Task: estimate the PBEsol on HSE06 geometries result for a H–N defect pair (Hᵢ–N_P) in zinc blende gallium(III) phosphide (charge 0, spin 1/2, about C3v symmetry, nucleus: Ga with 1 H at 2.12 Å and 3 P at 2.33 Å, with the most spin) (remark: the isotropic part lacks core polarization).
Answer: gallium-69 contact hyperfine constant 846 MHz and dipolar hyperfine coupling T(⁶⁹Ga) (A∥ = A_iso + 2T) 94.0 MHz

Q: What does harmonic transition-state theory on rev-vdW-DF2 give for the reaction MoOCl3* → MoOCl2* + Cl* on Mo(110) precovered with 7.1 CH3 per nm² (1.12 nm² cell) (remark: this method missed its lab check on clean surfaces' barriers; the layer rearranges into a higher form than its reference, and a lower one may exist; the barrier may be too high, as the path starts above the reactants' lowest state; the saddle has no imaginary mode on a rigid slab; an earlier saddle may be higher; may be too fast, as any rise to the separated fragments isn't counted)?
A: The log10 of the rate constant of the forward reaction in s⁻¹ at 200 °C is 1.1, the log10 of the rate constant of the forward reaction in s⁻¹ at 300 °C is 3.2 and the log10 of the rate constant of the forward reaction in s⁻¹ at 400 °C is 4.6.

Q: What does DD-r2SCAN give for a Li–Al defect pair (LiZn–AlGa) in IGZO (#10) (with its cations ordered, net spin 1 μB at charge 0 and 0 μB at charge -1) (remark: the pair isn't bound at some charges; such values missed their lab check)?
A: The effective vibrational quantum ħΩ at charge 0 along the generalized coordinate Q between charge states 0 and -1 is 33 meV, the energy released on relaxing charge state -1 from the equilibrium geometry of charge state 0 to its own is 1.36 eV, the HR factor, q = -1, starting at the q = 0 geometry is 32, the effective vibrational quantum ħΩ at charge -1 along the generalized coordinate Q between charge states 0 and -1 is 39 meV and the free-to-bound emission linewidth at 0 K (electron capture in charge state 0) is 0.58 eV.

Q: What does transition-state theory on r2SCAN+rVV10 give for the etch step (*Ge)(*GeH)2Ge(CH3) + HF(g) → (*Ge)(*GeH)GeF(CH3) + *GeH2 (HF breaking the Ge-Ge chain bond) on H-Ge(110) surface with each top Ge atom singly terminated (1.36 nm² cell) (remark: this method missed its lab check on barriers)?
A: The log base 10 of the number of barrier crossings per second per open site from the gas at 25 °C and 1 Torr is -27.8, the log base 10 of the number of barrier crossings per second per open site from the gas at 250 °C and 1 Torr is -14.5, the log base 10 of the number of barrier crossings per second per open site from the gas at 600 °C and 1 Torr is -7.3, the log10 of the rate constant in s⁻¹ for reaction from the adsorbed state at 25 °C is -21.7 and the log10 of the rate constant in s⁻¹ for reaction from the adsorbed state at 250 °C is -7.2.

Task: estimate the HSE06 on r2SCAN geometries result for an O atom (bonded to 2 In, 1 Ga and 1 Zn; 3.87 Å from the defect) at interstitial H (charge -1; as H on metal; nearest metals In at 1.9 Å, In at 2.5 Å, In at 2.5 Å, Zn at 2.5 Å and Ga at 2.7 Å) in amorphous mixed oxide of indium, gallium and zinc in the atomic proportions 2:1:3 (remark: such values missed their lab check; a learned potential made the glass; usually not the lowest form at this charge).
Answer: electric quadrupole coupling constant C_Q of the O-17 nucleus 3.52 MHz

Q: What does DD-r2SCAN give for Pd on Cd's site in zinc-blende CdTe (F-43m) (net spin 3 μB at charge +1 and 2 μB at charge 0)?
A: The (+1/0) CTL above the VBM is 0.27 eV and the (+1/0) CTL below the CBM is 1.52 eV.

Task: estimate the r2SCAN+rVV10//rev-vdW-DF2 result for the reaction cyclo[C(CH)CHCHCHCH]* → cyclo[CCHCHCHCH]* + CH* on Si-terminated HfSi(210) (axes b < c < a) (remark: the same calculation in rev-vdW-DF2 missed its lab check).
Answer: activation barrier relative to the adsorbed reactant 1.59 eV

Task: estimate the RPBE result for the Ir(111)/Si-terminated 3C-SiC(111) coincidence interface containing Ru (one solute atom per 0.77 nm², matched at 4:3 surface cells, rotated by 30°, SiC strained by 1.9% and 1.9%) (remark: the same calculation in r2SCAN missed its lab check; an idealized interface, with no sites tried inside the SiC; the conductor would break within itself first).
Answer: effect of solute on work of separation, per solute atom, Rice-Wang (positive = cohesion-enhancing, negative = embrittling), Ir-side fracture surface carrying the solute -0.09 eV

Task: estimate the r2SCAN+rVV10 result for the ligand transfer F* + Al(C2H5)3 → C2H5* + AlF(C2H5)2, which hands C2H5 to a top In atom (originally bonded to 3 O and 3 F) on In₂O₃(111) (bixbyite, Ia-3, fluorinated surface, 3.4 F/nm²) (1.78 nm² cell).
Answer: interatomic C-In distance in the activated complex (bond made by the reaction) 2.32 Å, interatomic Al-F distance in the activated complex (bond made by the reaction) 1.78 Å, r(Al-C) at the TS, bond broken 2.31 Å, r(F-In) at the TS, bond broken 2.80 Å and lower bound on the imaginary frequency of the transition state 66 cm⁻¹

Q: What does HSE06 ΔSCF on r2SCAN+rVV10 geometries give for a surface O atom (bonded to 3 Al, and to C of the adsorbate; level with the adsorbate-free surface's top heavy atom) beside intact adsorbed HCHO on clean α-Al₂O₃(0001) (coverage 0.73 per nm²)?
A: The O 1s binding energy (referenced to the vacuum level of the adsorbate-free surface, calibrated to one measured line) is 536.90 eV and the O 1s binding energy shift relative to the substrate peak is 1.66 eV.

Q: What does RPBE//rev-vdW-DF2 give for the elementary step CH₃CHCH₂* → CH₂CHCH₂* + H* on the Al/Cu-terminated θ-CuAl₂(101) surface (remark: not checked against measurements; the surface itself rearranges)?
A: The energy change of the surface reaction, each species adsorbed on its own is 0.01 eV.

Task: estimate the r2SCAN ΔSCF on r2SCAN+rVV10 geometries result for a C atom (bonded to 3 H and Ga) of intact adsorbed GaMe3 on adsorbate-free W(110) (coverage 0.88 per nm²) (remark: not checked against measurements; at best metastable, as a reacted form is lower).
Answer: chemical shift ΔE_b of the C 1s core level, vacuum-referenced by adding the adsorbate-free surface's work function, relative to C bound to 3 H and Ga in an isolated Ga(CH3)3 molecule -1.36 eV, initial-state part of the C 1s shift (relative to C bonded to 3 H and Ga in gaseous GaMe3, after adding the adsorbate-free surface's work function) 0.95 eV and final-state (screening) part of the C 1s shift (relative to C bonded to 3 H and Ga in gaseous GaMe3, after adding the adsorbate-free surface's work function) -2.31 eV

Q: What does DFT (r2SCAN) give for a Ga atom (bonded to 5 O; 3.14 Å from the defect) at an O vacancy (charge +2; the missing O was bonded to 1 In and 2 Ga; nearest metals Ga at 2.4 Å, Ga at 2.6 Å, In at 2.6 Å, In at 3.0 Å and Ga at 3.1 Å) in amorphous In-Ga oxide (In:Ga = 1:5) (remark: such values missed their lab check; a learned potential made the glass; includes a lasting rearrangement of the glass)?
A: The ⁷¹Ga quadrupolar coupling constant C_Q is -8.7 MHz and the η_Q is 0.58.

Q: What does DFT (r2SCAN) give for Ir diffusion by exchange with a vacancy in molybdenum disilicide (#139) (starting from Ir on Si's site and a vacancy of Si, whose lowest pair has Ir moved to Mo's site) (remark: this method missed its lab check; may not be converged with the cell's size; an upper bound)?
A: The Q at fixed vacancy concentration is -0.01 eV.

Q: What does rev-vdW-DF2 give for cleavage of Al(CH₃)₂Cl* into Al(CH₃)₂* + Cl* on a RuAl(100) slab terminated by Al and pre-covered by 6.5 CH₃ per nm² (1.07 nm² cell) (remark: this method missed its lab check on clean surfaces' barriers; an adsorbed state may be short-lived; the saddle has no imaginary mode on a rigid slab; the layer rearranges into a higher form than its reference, and a lower one may exist)?
A: The activation barrier relative to the adsorbed reactant is 1.06 eV.

Task: estimate the harmonic transition-state theory on rev-vdW-DF2 result for the elementary step AlH(CH₃)₂* → AlH(CH₃)* + CH₃* on the Al/Sc termination of Al₃Sc(111) in the presence of 10.3 preadsorbed Sc atoms/nm² (1.16 nm² cell) (remark: this method missed its lab check on clean surfaces' barriers; the program warned about an electronic state; it may split as it lands; further bonds break past the saddle).
Answer: log10 of the rate constant of the forward reaction in s⁻¹ at 200 °C 12.2, log10 of the rate constant of the forward reaction in s⁻¹ at 300 °C 12.4 and log10 of the rate constant of the forward reaction in s⁻¹ at 400 °C 12.6

Q: What does LAK ΔSCF on r2SCAN geometries give for an O atom (neighbours Zn at 1.91 Å (which has 3 O), Zn at 1.93 Å (4 O), Zn at 2.02 Å (4 O), Zn at 2.03 Å (4 O)) in amorphous In-Zn oxide (In:Zn = 1:5) (defect-free, quenched sample 4) (remark: not checked against measurements; a learned potential made the glass)?
A: The O 1s core-level shift (CLS) from the mean O binding energy in the pristine film is 0.22 eV.

Q: What does rev-vdW-DF2 give for atomic N adsorbed on Al/Co-terminated CoAl(110) precovered with 14.3 O per nm² (0.91 nm² cell) (remark: the surface itself rearranges; the layer rearranges into a lower form than its reference; an adsorbed state may be short-lived; may include a further rebuilding of the surface; the layer is metastable)?
A: The total net Bader charge summed over the adsorbate atoms is -1.51 e, the Δφ on adsorption is -0.01 eV and the highest-frequency harmonic mode of the adsorbate is 674 cm⁻¹.

Q: What does r2SCAN+rVV10//rev-vdW-DF2 give for HCHO* → HCO* + H* on Ru(0001) with 2.9 trimethylenemethane units per nm² preadsorbed (1.02 nm² cell, tmm: trimethylenemethane) (remark: the same calculation in rev-vdW-DF2 missed its lab check on clean surfaces' barriers; an adsorbed state may be short-lived)?
A: The transition-state energy relative to the separately adsorbed products is 0.47 eV.

Task: estimate the rev-vdW-DF2 result for an ordered monolayer of C6H6O (R-OH → RO* + H*, R = phenyl, H* on a surface anion) on bare Ga₂O₃(010) in its β phase (4.37 molecules per nm², 3 per cell).
Answer: ⟨N_bonds⟩ (molecule–surface) 1.33 per molecule and average O–Ga bond length (molecule–surface) 1.94 Å

Task: estimate the harmonic transition-state theory on optB88-vdW//rev-vdW-DF2 result for the formation of one Al adatom and one surface-bound acac ligand from Al(acac) adsorbed on Pt(111) (acac: acetylacetonate) (remark: the same calculation in rev-vdW-DF2 missed its lab check on barriers).
Answer: log10 of the rate constant of the forward reaction in s⁻¹ at 200 °C -13.5, log10 of the rate constant of the forward reaction in s⁻¹ at 300 °C -8.9, log10 of the rate constant of the forward reaction in s⁻¹ at 400 °C -5.7 and common logarithm of the rate constant of the back reaction in s⁻¹ per site, at 300 °C and unit coverages 12.2

Q: What does PBE0-D3(BJ)//ωB97X-D3(BJ) give for an intermediate of the gas-phase reaction CoCp(CO)2 + Si(OCH3)(OSiH3)3 → Co(CH3O)(CO)2 + Si(OSiH3)3(cyclo[CHCHCHCHCH]) (singlet, with both the old and the new bonds; second reactant: a molecular model of a methoxy group; surface modeled: silica) (remark: not checked against measurements)?
A: The relative enthalpy at 298 K (vs. separated reactants) is 184.5 kJ/mol.

Task: estimate the DD-PBE0 on HSE06 geometries result for vanadium (V, which isn't a vacancy) on Si's site in 4H-SiC (P63mc) (4H polytype, charge -1, spin 1, on the quasi-cubic site of Si, about C3v symmetry, nucleus: V with 4 C at 2.02 to 2.06 Å, part of the defect and with the most spin) (remark: not checked against measurements).
Answer: ⁵¹V nuclear quadrupole coupling constant (NQCC) -0.83 MHz

Task: estimate the rev-vdW-DF2 result for cleavage of TaI₅* into TaI₄* + I* on an Al₃Ta(110) slab terminated by Al and pre-covered by 3.6 CH₃CH(CH₂)CH₃ per nm² (1.4 nm² cell) (remark: this method missed its lab check on clean surfaces' barriers; the layer rearranges into a higher form than its reference, and a lower one may exist; it binds differently on the clean surface).
Answer: change in transition-state energy from the clean surface, with both energies relative to the gas 2.06 eV